W2Ta(10-10) [P-3m1] (15.8 Å thin film) was studied in GGA-PBE, where its mean distance to the nearest neighbour equals 2.695 Å, its distance between the film's outermost nuclei equals 14.07 Å and its shortest distance between two atoms equals 2.549 Å.